Crystal; Case; Functional; Remark; Average bond length d_av of W [Å]; ECN of W; Average bond length d_av of Ti [Å]; ECN of Ti
α-PbO2-type TiO2 with 2 W for Ti and 1 Ti vacancy in 8 formula units; minimum-energy configuration among those examined, symmetry P1, at zero applied stress; r2SCAN+rVV10; "not checked against measurements; the α-PbO2-type cell's phonons weren't tested"; 1.876; 5.2; 1.931; 5.2